Computed values

compound & system & theory & result \\
\hline
H-terminated Si(001)-(2×1) & reaction GeH3SiH3(g) + H* → SiH3* + GeH4(g) (exchange with a surface group; the molecule's Si atom gives one of its own H atoms to the leaving group, and takes the surface's) at a surface Ge atom next to Si, cell area 2.36 nm² & r2SCAN+rVV10 & TS bond length of the new Si-Ge bond 3.61 Å; TS bond length of the new Si-H bond 2.23 Å; TS bond length of the new H-Ge bond 1.73 Å; TS bond length of the scissile Si-Ge bond 2.84 Å; TS bond length of the scissile Si-H bond 1.62 Å; TS bond length of the scissile Ge-H bond 1.57 Å \\
otherwise hydrogen-terminated Ge(110) surface & reaction Si2Cl6(g) → Si2Cl5* + Cl* (dissociative adsorption) at two bonded surface atoms (bare Ge and bare Ge), 1.36 nm² supercell & r2SCAN+rVV10 & d(Si–Ge) at the TS (bond formed) 3.04 Å; d(Cl–Ge) at the TS (bond formed) 2.66 Å; d(Si–Cl) at the TS (bond cleaved) 2.18 Å; lower limit of the transition-state imaginary frequency 91 cm-1 \\